{"formula": "orthorhombic CO₂", "sg": "#60", "case": "at a pressure of 2 GPa", "xc": "B1WC", "calculated band gap [eV]": 8.33}
{"formula": "tetragonal Hg₃Sn₃S₂Te₄", "sg": "#99", "case": "same cell size and shape as Pb₃Sn₃S₂Te₄", "xc": "TASK", "calculated band gap [eV]": 0.00}
{"formula": "orthorhombic Ca₂CdAsBi", "sg": "#36", "case": "same cell size and shape as Ca₂CdSbBi", "xc": "HSE", "calculated band gap [eV]": 0.70}
{"formula": "Ru2Ni4CoCu", "sg": "C222", "case": "on the lattice of Ru2Ir4CoCu", "xc": "HSE", "calculated band gap [eV]": 0.00}
{"formula": "CsRbPb2Br6", "sg": "P4/mmm", "xc": "DD-RSH-CAM", "remark": "doubtful: the k-points may have missed a band edge, or a crossing of bands", "calculated band gap [eV]": 2.95}
{"formula": "monoclinic Ga₆BN₂As₅", "sg": "#8", "xc": "GGA-PBEsol", "remark": "doubtful: the gap is so narrow that the bands may be crossed or inverted", "calculated band gap [eV]": 0.11}
{"formula": "monoclinic As₄Se₅", "sg": "#11", "xc": "r²SCAN+D3(BJ)", "calculated band gap [eV]": 1.44}
{"formula": "Ga7AlAs2Sb6", "sg": "Pm", "xc": "HSE", "calculated band gap [eV]": 0.48}
{"formula": "cubic WRu₂Zn", "sg": "#225", "xc": "r²SCAN", "calculated band gap [eV]": 0.00}
{"formula": "tetragonal Sr₂PbSnO", "sg": "#123", "xc": "r²SCAN", "calculated band gap [eV]": 0.00}
{"formula": "PtPdSi", "sg": "Pnma", "xc": "GGA-PBEsol", "calculated band gap [eV]": 0.00}
{"formula": "ReF6", "sg": "R-3", "xc": "r²SCAN+D3(BJ)", "calculated band gap [eV]": 0.36}
{"formula": "trigonal CaInVF₆", "sg": "#149", "case": "+1% uniaxial deformation along [0001]", "xc": "r²SCAN", "calculated band gap [eV]": 1.01}
{"formula": "monoclinic C₆H₂F₄O₂", "sg": "#14", "case": "at a pressure of 1 GPa", "xc": "DD-RSH-CAM", "calculated band gap [eV]": 6.59}
{"formula": "monoclinic YScNb₃C₄", "sg": "#8", "case": "under biaxial strain of +2.4% in the (001) plane", "xc": "r²SCAN", "calculated band gap [eV]": 0.00}
{"formula": "monoclinic Co₄In₃Sn₃", "sg": "#13", "xc": "HISS", "calculated band gap [eV]": 0.00}
{"formula": "Sc5HfCu4", "sg": "P4/mmm", "xc": "HSE", "calculated band gap [eV]": 0.00}
{"formula": "monoclinic Ba₂SrTi₃O₉", "sg": "#6", "xc": "HSE", "calculated band gap [eV]": 3.43}
{"formula": "tetragonal Co₄AlB", "sg": "#97", "case": "FM configuration", "xc": "PBEsol+SOC", "calculated band gap [eV]": 0.00}
{"formula": "triclinic ordered Cu₂HgSi₀.₅Ge₀.₅S₂Se₂", "sg": "#1", "xc": "r²SCAN-L", "calculated band gap [eV]": 0.17}
{"formula": "trigonal PdPtFeTe₆", "sg": "#149", "xc": "HSE", "calculated band gap [eV]": 0.00}
{"formula": "rhombohedral Cd₂CrAl₃O₈", "sg": "#166", "xc": "HSE", "calculated band gap [eV]": 4.14}
{"formula": "cubic MgNi₂", "sg": "#227", "xc": "LDA+SOC", "calculated band gap [eV]": 0.00}
{"formula": "C12H14N4O6Zn", "sg": "P-1", "xc": "HSE06+D3(BJ)", "calculated band gap [eV]": 4.05}
{"formula": "trigonal W₂Ru₇Co", "sg": "#156", "xc": "OFR2", "calculated band gap [eV]": 0.00}
{"formula": "tetragonal SrPb₂SnTe₄", "sg": "#123", "case": "+2.25% [110]/[001] shear strain", "xc": "HSE", "calculated band gap [eV]": 1.07}
{"formula": "FeAgO4", "sg": "I-4", "case": "+1.6% biaxial strain in the (100) plane, other dimensions held", "xc": "HSE", "remark": "doubtful", "calculated band gap [eV]": 0.64}
{"formula": "Pt2SSe", "sg": "P-4m2", "xc": "HSE", "calculated band gap [eV]": 1.36}
{"formula": "ZnP2", "sg": "R3m", "case": "+1% biaxial strain in the (11-20) plane", "xc": "HSE", "calculated band gap [eV]": 0.00, "observed": "unstrained ZnP2 (β, monoclinic): band gap 1.6 eV (single crystal, exciton series limit, exciton absorption series)"}
{"formula": "hexagonal Ti₂PtCuAl₂", "sg": "#187", "case": "-1.6% uniaxial deformation along [11̄00]", "xc": "HSE", "calculated band gap [eV]": 0.00}
{"formula": "ScTaS4", "sg": "P2/m", "case": "+0.8% biaxial strain in the (100) plane", "xc": "HISS+SOC", "calculated band gap [eV]": 1.17}
{"formula": "trigonal InS", "sg": "#164", "xc": "r²SCAN+D3(BJ)", "calculated band gap [eV]": 1.15, "observed": "InS (β, orthorhombic, Pnnm): band gap 2.07 eV (indirect)"}